First-principles data

| crystal | system | method | W–B nearest-neighbour bond length for charge -2 [Å] | off-center displacement of W (charge state -2) [Å] |
|---|---|---|---|---|
| cubic boron arsenide | B-site W | DFT-r2SCAN | 2.12 | 2.07 |